DFT results

| Crystal | Space group | Case | Method | Average nearest-neighbor outward relaxation at the defect site [Å] | Maximum host-atom displacement Δr_max [Å] |
|---|---|---|---|---|---|
| Mo2 Ta2 W3 | C2/m, no. 12 | neutral point defect V(Ta), supercell of 28 atoms | r2SCAN meta-GGA | -0.037 | 0.078 |